compound  case  method  remark  result
chlorine-passivated germanium (001) surface with 2×1 periodicity  reaction GeH4(g) + Cl* → H* + GeH3Cl(g) (exchange with a surface group; the two bonds swap partners) at a surface Sn atom next to Ge, 2.56 nm² cell  r2SCAN+rVV10  -  transition-state interatomic distance of the H–Sn bond made in the reaction 1.83 Å; transition-state interatomic distance of the Ge–Cl bond made in the reaction 2.59 Å; TS bond length of the H–Ge bond that is cleaved 1.85 Å; TS bond length of the Sn–Cl bond that is cleaved 2.65 Å; lower bound on the magnitude of the imaginary frequency at the transition state 325 cm-1
amorphous HfO2 surface with an F coverage of 6.7 nm⁻²  ligand transfer F* + AlCl2(CH3) → Cl* + AlFCl(CH3), which hands Cl to a top Hf atom (originally bonded to 5 F and 1 O), 1.19 nm² cell  rev-vdW-DF2//r2SCAN+rVV10  r2SCAN+rVV10 missed its lab check on barriers; a higher saddle may lie on the way; one patch of a glass that a learned potential made; the surface is metastable, as it has a lower form  E(TS) − E(adsorbed state) 0.50 eV; relative energy of the transition state, with the separated reactants as zero -1.36 eV; reverse barrier height referenced to the adsorbed products 0.33 eV; effective barrier including desorption, defined as the largest rise from any state to a later state 1.86 eV
Mo(110)-(2×1) with 0.5 ML of O in threefold hollow sites  C atom (bonded to 2 O and C) of intact adsorbed CF3COOH, coverage 0.89 per nm²  RPBE ΔSCF on r2SCAN+rVV10 geometries  its lab check passed, but had no case like this; at best metastable, as a reacted form is lower  BE(C 1s) relative to the Fermi edge with single-line experimental calibration 287.36 eV
amorphous SiO2 with 1.4 free OH per nm²  top Si atom (originally bonded to 4 O) carrying 3 hfac (the surface has 3 H on its O atoms), 1.45 nm² cell  r2SCAN+rVV10  a state may be metastable; another bridge of the slab opens too; crowded by its periodic images; one patch of a glass that a learned potential made; the site is in a strained three-membered ring; the surface is metastable, as it has a lower form  Bader charge on Si 3.37 e; combined Bader charge of the ligands -2.58 e; Si atom outward displacement 2.48 Å; minimum bond length of the Si atom to the surface 1.65 Å; number of bonds anchoring the silicon atom to the surface that remain 1
two-atom system of uncharged F and Na in free space  lowest electronic state found, classical scattering by the repulsive part of the potential, by centre-of-mass energy  scalar-relativistic MP2  not checked against measurements  momentum-transfer cross section at 100 eV 1.90 Å²; momentum-transfer cross section at 300 eV 0.932 Å²; momentum-transfer cross section at 1000 eV 0.408 Å²; momentum-transfer cross section at 3000 eV 0.156 Å²
cubic yttrium sesquioxide  Sr substituting for Y, on the 8a site with 6 O neighbours at a mean 2.28 Å, with the pure elements as reservoirs  r2SCAN with HSE06 band edges  not checked against measurements  defect formation energy with EF halfway between the VBM and CBM 3.06 eV; thermodynamically stable charge state at EF = E_VBM + Eg/2 -1 e
thermal ALD of Ni2Si on Ni-terminated δ-Ni2Si(100) (axes b < a < c) from Ni(iPr-amd)2, then Si2Cl6, then H2  doses: 10 Pa for 2 s then 100 Pa for 10 s then 100 Pa for 10 s, with 5 s purges, iPr-amd: N,N'-diisopropylacetamidinate  a mean-field microkinetic model on optB88-vdW//rev-vdW-DF2 (worse than guessing on published processes)  this model missed its lab check; growth from the precursor alone may be false; the model has no sink for the precursor's carbon, so any that stays limits growth; unlimited, CVD-like growth from an endless supply of gas, off the film's composition, with solid C favoured  net Ni deposition per ALD cycle at 100 °C 330 atoms/nm²; net Si deposition per ALD cycle at 100 °C 0.015 atoms/nm²; net Ni deposition per ALD cycle at 200 °C 40 atoms/nm²; net Si deposition per ALD cycle at 200 °C 0.84 atoms/nm²; net Ni deposition per ALD cycle at 400 °C 2000 atoms/nm²; net Si deposition per ALD cycle at 400 °C 2.4 atoms/nm²
uncovered monoclinic ZrO2 (-111)  ligand transfer O* + Hhfac → O-H* + hfac*, which hands hfac to a top Zr atom (originally bonded to 6 O), 1.33 nm² cell  r2SCAN+rVV10  not checked against measurements  reaction energy ΔEr from the isolated reactants to the product -2.54 eV; reaction energy (from the separated reactants to the product, in the surface's lowest form found) -3.04 eV